P-site vacancy close to the Al2O3/InP(001) interface (In-terminated substrate), 2.0 Å into the InP from interface 1, the upper cation-terminated (001) face of InP against Al2O3, at a site bonded to 4 In | TASK (remark: one site in one model; includes a wider rearrangement of the stack; a charge may be bound only by the small cell; the same calculation in HSE06 missed its lab check) | ε(+1/0) − E_VBM, InP 0.94 eV